Simulation summary

Task: estimate the r²SCAN+rVV10 result for C15H14N2O6 (P-1).
Answer: convex hull distance ΔE_hull 288 meV/atom, cohesive energy (E_coh) 5.01 eV atom⁻¹ and calculated density 1.64 g/cm^3

Q: What does r²SCAN give for scandium nickel aluminum boride (Sc2Ni5AlB2) (P4/mbm)?
A: The scandium 3d occupation number per atom is 1.9, the barycentre of the filled part of the Sc 3d band referenced to the Fermi energy is -2.88 eV, the nickel 3d occupation number per atom is 8.8, the barycentre of the filled part of the Ni 3d band referenced to the Fermi energy is -2.68 eV, the aluminum 3p occupation number per atom is 2.6 and the barycentre of the filled part of the Al 3p band referenced to the Fermi energy is -3.62 eV.

Task: estimate the r²SCAN result for CuSn4S8 (F-43m).
Answer: 11 component of the elastic stiffness tensor in Voigt notation 78.4 GPa, 12 component of the elastic stiffness tensor in Voigt notation 47.6 GPa and 44 component of the elastic stiffness tensor in Voigt notation 38.2 GPa

Q: What does r²SCAN give for BaOs4Sb12 (Im-3)?
A: The ε1 at 633 nm is 26 and the Im(ε) at 633 nm is 9.4.

Q: What does r²SCAN give for the Ba-Al-Bi compound Ba5Al5Bi (P-6m2)?
A: The lightness (L*) is 74, the CIELAB a* is 2, the b* value is -2 and the CIE 1976 a,b chroma is 3.

Task: estimate the r²SCAN result for the Y-Ru-In compound YRuIn (P21/m).
Answer: yttrium 4d density of states at the Fermi energy per eV per yttrium atom 0.46, ruthenium 4d density of states at the Fermi energy per eV per ruthenium atom 0.74, indium 5s density of states at the Fermi energy per eV per indium atom 0.060 and indium 5p density of states at the Fermi energy per eV per indium atom 0.39

Task: estimate the r²SCAN+rVV10 shifted to the HSE06 gap result for lithium silver iodide (Li2AgI3) (Cc).
Answer: refractive index n (λ → ∞) 1.91, high-frequency dielectric constant 3.66, n(589 nm) 1.97, optical anisotropy Δn in the long-wavelength limit 0.003, double refraction for 589 nm light 0.004 and Vd 23

Q: What does r²SCAN give for PrNdNb2O8 (I-4)?
A: The distance between the nearest niobium and oxygen atoms is 1.87 Å, the distance between the nearest neodymium and oxygen atoms is 2.46 Å and the distance between the nearest praseodymium and oxygen atoms is 2.47 Å.